Simulation summary

Calculations on SrBi₂Nb₂O₉(105) surface (space group I4/mmm) with r2SCAN yield a surface formation energy of 0.8 J/m2.